r2SCAN meta-GGA gives Ti4Mn3Ru (space group #47) an electric field gradient V_zz at Ru of -0.53 ×10²¹ V/m², an EFG asymmetry (Ru) of 0.61, a magnitude of e²qQ/h at the Ru site of 5.94 MHz and a highest pure quadrupole resonance frequency of ruthenium of 1.68 MHz.
r2SCAN meta-GGA gives Ba2RhPt3Ge4 (space group #115) an electric field gradient V_zz at Ba of 1.28 ×10²¹ V/m², an EFG asymmetry (Ba) of 0.85, a magnitude of e²qQ/h at the Ba site of 7.33 MHz, a highest pure quadrupole resonance frequency of barium of 4.08 MHz, an electric field gradient V_zz at Rh of 3.63 ×10²¹ V/m² and an EFG asymmetry (Rh) of 0.00.
r2SCAN meta-GGA predicts that C14 W2Co3Si has an electric field gradient V_zz at Si of -2.91 ×10²¹ V/m² and an EFG asymmetry (Si) of 0.00.
r2SCAN meta-GGA gives Rh3Te2 (space group #72) an electric field gradient V_zz at Te of 11.9 ×10²¹ V/m² and an EFG asymmetry (Te) of 0.07.
r2SCAN meta-GGA gives CuNb3O8 (space group #14) an electric field gradient V_zz at Cu of -0.69 ×10²¹ V/m², an EFG asymmetry (Cu) of 0.38, a magnitude of e²qQ/h at the Cu site of 3.65 MHz and a highest pure quadrupole resonance frequency of copper of 1.87 MHz.
r2SCAN meta-GGA predicts that HfZrSbP (space group #186) has an electric field gradient V_zz at P of 0.38 ×10²¹ V/m² and an EFG asymmetry (P) of 0.00.
r2SCAN meta-GGA predicts that La2PtCu (space group #26) has an electric field gradient V_zz at Cu of -3.97 ×10²¹ V/m², an EFG asymmetry (Cu) of 0.83, a magnitude of e²qQ/h at the Cu site of 21.1 MHz and a highest pure quadrupole resonance frequency of copper of 11.7 MHz.
r2SCAN meta-GGA predicts that ScCu2Al2 (space group #139) has an electric field gradient V_zz at Sc of 0.87 ×10²¹ V/m², an EFG asymmetry (Sc) of 0.00, a magnitude of e²qQ/h at the Sc site of 4.64 MHz and a highest pure quadrupole resonance frequency of scandium of 0.994 MHz.
r2SCAN meta-GGA predicts that Ca2AgSbO6 (space group #11) has an electric field gradient V_zz at Ag of -6.68 ×10²¹ V/m², an EFG asymmetry (Ag) of 0.40, an electric field gradient V_zz at Sb of -16.3 ×10²¹ V/m², an EFG asymmetry (Sb) of 0.27, a magnitude of e²qQ/h at the Sb site of 213 MHz and a highest pure quadrupole resonance frequency of antimony of 63.1 MHz.
r2SCAN meta-GGA predicts that ordered Ba0.5Sr1.5Mg (space group #123) has an electric field gradient V_zz at Ba of -5.20 ×10²¹ V/m², an EFG asymmetry (Ba) of 0.00, a magnitude of e²qQ/h at the Ba site of 29.7 MHz, a highest pure quadrupole resonance frequency of barium of 14.8 MHz, an electric field gradient V_zz at Mg of 0.22 ×10²¹ V/m² and an EFG asymmetry (Mg) of 0.00.
r2SCAN meta-GGA gives RhIr7 (space group #225) an electric field gradient V_zz at Rh of 0.00 ×10²¹ V/m².
r2SCAN+rVV10 gives CsYZnTe3 (space group #63) an electric field gradient V_zz at Zn of -2.71 ×10²¹ V/m², an EFG asymmetry (Zn) of 0.53, a magnitude of e²qQ/h at the Zn site of 8.00 MHz and a highest pure quadrupole resonance frequency of zinc of 2.29 MHz.
r2SCAN meta-GGA predicts that GeSiO4 (space group P3121) has an electric field gradient V_zz at Ge of 2.20 ×10²¹ V/m², an EFG asymmetry (Ge) of 0.54, a magnitude of e²qQ/h at the Ge site of 10.4 MHz, a highest pure quadrupole resonance frequency of germanium of 1.69 MHz, an electric field gradient V_zz at Si of 0.46 ×10²¹ V/m² and an EFG asymmetry (Si) of 0.94.
r2SCAN+rVV10 gives YPSe2S2 (space group P-1) an electric field gradient V_zz at Y of 2.49 ×10²¹ V/m², an EFG asymmetry (Y) of 0.51, an electric field gradient V_zz at P of -1.75 ×10²¹ V/m² and an EFG asymmetry (P) of 0.40.
r2SCAN+U gives PbCrSbO6 (space group P-31c) an electric field gradient V_zz at Sb of 4.37 ×10²¹ V/m², an EFG asymmetry (Sb) of 0.01, a magnitude of e²qQ/h at the Sb site of 57.4 MHz, a highest pure quadrupole resonance frequency of antimony of 17.2 MHz, an electric field gradient V_zz at O of -11.0 ×10²¹ V/m² and an EFG asymmetry (O) of 0.73.
r2SCAN+rVV10 predicts that Ba3Tl4Sb4 (space group Immm) has an electric field gradient V_zz at Tl of -15.8 ×10²¹ V/m² and an EFG asymmetry (Tl) of 0.74.